Computed values

When the reaction of the HF2⁻ anion with Ga(NH2)2(NH3)–NHGa(NH2)2(NH3) (model compound for GaN) that cleaves the Ga–N linkage in water (3 extra explicit H2O, [etchant] = 1 M, incoming ligand coordinates to the metal first) is calculated with ωB97M-V/SMD//B3LYP-D4 (remark: this method missed its lab check; the change with temperature is unreliable; the metal has fewer neighbors than in many solids, so may react far more easily than its film; the metal may hold too few waters; ωB97M-V's barriers on metals are below measured ones; forms with a further bridge, which can be much lower, were left out), the Gibbs free energy of activation ΔG‡ at 80 °C for the greatest climb from the reactants or any previously reached minimum is 52.6 kJ/mol and the common logarithm of the transition-state theory (TST) rate per bond per second in 1 molar etchant at 80 °C is 5.1. When vanadium replacing Al in ordered Ga0.25Al0.75P [P-43m, No. 215] (chemically ordered alloy) is calculated with DFT-HSE06 (remark: this method missed its lab check on levels), the ZPL (h⁺ capture at q = -1) is 1.96 eV, the lattice reorganization energy λ (h⁺ capture, initial q = -1) is 0.19 eV, the mean phonon energy ħω for hole capture at q = -1 is 40 meV, the lower bound to the Huang-Rhys S factor for hole capture at a centre in charge state -1 is 4.6, the classical barrier height Eb for nonradiative h⁺ capture at q = -1 is 4.25 eV and the luminescence peak if a centre of charge -1 captures a hole radiatively is 1.78 eV. When a Ta–Si defect pair (Ta_Hf–Si_Hf) in hafnium oxide [Pca2_1, No. 29] (lowest-energy structure taken separately for each charge) is calculated with DFT-HSE06 (remark: not checked against measurements), the lowest principal value of the elastic dipole tensor for q = +1, EF = E_VBM (positive = expansive) is -15.6 eV, the intermediate principal component of the defect elastic dipole in charge state +1, Fermi energy at the valence-band maximum, positive for a defect that expands the host is -3.9 eV and the maximum principal elastic dipole, charge +1, EF − E_VBM = 0 (positive for expansion) is 7.7 eV. When thermal atomic layer deposition of W on W(110) from WOF4 and NH3, with WOF4 dosed first (doses: 10 Pa for 2 s then 100 Pa for 10 s, with 5 s purges) is calculated with a mean-field microkinetic model on r²SCAN+rVV10//rev-vdW-DF2 (worse than guessing on published processes) (remark: this model missed its lab check; saturation is unsure, as dense layers rebuild the surface; no growth of W; that may be false, as this functional puts deposition too far uphill), the net growth per cycle (GPC) of W at 100 °C is 0.00 atoms/nm², the net growth per cycle (GPC) of W at 300 °C is 0.00 atoms/nm² and the net growth per cycle (GPC) of W at 400 °C is 0.00 atoms/nm². When Fe_4 on clean RuAl(110) (before reaction with the surface) is calculated with RPBE (remark: the same calculation in r2SCAN+rVV10 missed its lab check), the ΔE(upright or heaped − flat-lying) is 1.12 eV. We ran harmonic transition-state theory on r²SCAN+rVV10//rev-vdW-DF2 on the reaction Ni(dmap)2* → Ni(CH3N(CH3)CH2C(CH3)O)(dmap)* + H* on Al/Ni-terminated NiAl(110) precovered with 2.4 CH3 per nm² (1.64 nm² cell, dmap: 1-dimethylamino-2-propoxide) (remark: the same calculation in rev-vdW-DF2 missed its lab check on clean surfaces' barriers; any barrier to entering the layer is left out; may be too fast, as any rise to the separated fragments isn't counted) and found that its log10 of the probability of reaction per impinging gas molecule at 300 °C, provided the layer does not block it is 0.0. We ran PBEsol ΔSCF on HSE06 geometries on an O atom (bonded to 3 Si at 1.76 to 1.81 Å; 4.7 Å from the defect's centre; 5.7 Å into the amorphous SiO2 from the other interface) at an O vacancy (charge +2; 3.0 Å into the amorphous SiO2 from the interface) in a stack of all-amorphous SiO2-on-InGaZnO4 stack (remark: atoms' shifts narrowly missed their lab check; one small model of the interface; includes a wider rearrangement of the stack; atoms move off their sites; includes this model's interface dipole) and found that its O 1s binding energy shift arising from final-state effects, relative to the average line inside the amorphous InGaZnO4 in the absence of the defect is 1.45 eV. We ran DFT-r2SCAN on a Ga atom (bonded to 4 O; 3.43 Å from the defect) at an O vacancy with one H 3.3 Å away (charge -1; as H on metal; the missing O was bonded to 2 Ga and 1 Zn; the metals nearest to the vacant site are In at 1.5 Å, Ga at 1.8 Å, Zn at 2.1 Å, In at 3.2 Å and Ga at 3.3 Å) in amorphous multicomponent oxide with In, Ga and Zn cations in a mole ratio of 1:2:1 (remark: such values missed their lab check; a learned potential made the glass; metals trap two of the electrons, and in HSE06 such forms are almost never as stable as charge +1) and found that its C_Q (e²qQ/h) of ⁷¹Ga is -19.6 MHz and its electric-field-gradient (EFG) asymmetry η is 0.86. We ran DFT-r2SCAN on an In atom (neighbours O at 2.09, 2.14, 2.15, 2.18, 2.41 and 2.48 Å; nearest metal Ga at 3.06 Å; 5.03 Å from the defect) at an O vacancy holding one H (charge 0; as H on metal; the missing O was bonded to 1 In, 1 Ga and 1 Zn; nearest metals Ga at 1.9 Å, Zn at 2.0 Å, In at 2.1 Å, In at 3.2 Å and In at 3.2 Å) in amorphous multicomponent oxide with In, Ga and Zn cations in a mole ratio of 2:3:1 (remark: a learned potential made the glass; it may ionize in a larger cell; this form is never the stable one in HSE06) and found that its s-orbital spin population in the atom's PAW sphere is 0.003 electrons, its spin-up minus spin-down p occupancy of the atom's PAW sphere is 0.000 electrons and its d spin density integrated over the atom's PAW sphere is 0.000 electrons. When a Zn atom (bonded to 3 O; to 4 O without the defect; 1.84 Å from the defect) at an O vacancy (charge 0; the missing O was bonded to 1 Ga and 3 Zn; nearest metals Zn at 1.4 Å, Zn at 1.8 Å, Zn at 1.8 Å, Ga at 3.2 Å and Zn at 3.2 Å) in amorphous Ga-Zn oxide (Ga:Zn = 1:2) is calculated with DFT-r2SCAN (remark: not checked against measurements; a learned potential made the glass; includes a lasting rearrangement of the glass; with the core hole its sign may differ), the initial-state contribution to the Zn 1s binding energy shift from the average over Zn atoms in the defect-free film is 0.53 eV and the initial-state Zn 1s core-level shift (CLS) from the same atom's binding energy in the pristine structure is 0.66 eV. We ran r²SCAN+rVV10 on one S atom on free-standing monolayer 1H-MoS2 with O in place of one S of the upper face (remark: r2SCAN+rVV10 missed the one such barrier measured; bonds of the sheet break open; the guest pulls one of the sheet's atoms from its place; the atom probably desorbs more easily than it passes; changing places with one of the sheet's atoms may be far easier) and found that its above-to-below crossing barrier from the landing site is 5.28 eV and its bottom-to-top penetration barrier from the landing site is 5.29 eV. When a free-standing 1.48 nm thick (01-12) film of Pt2Al3 [P-3m1] (21 atomic layers, 300 K, current along [2-1-10]) is calculated with RPBE on rescaled r²SCAN geometries (remark: not checked against measurements), the conductance per unit width in the ballistic limit is 9.69 G₀/nm, the ballistic conductance per unit cross-sectional area is 0.501 ×10¹⁵ S/m², the ballistic conductance per unit area relative to bulk is 1.06 and the conductivity normalised by its bulk value at the same constant τ is 0.741.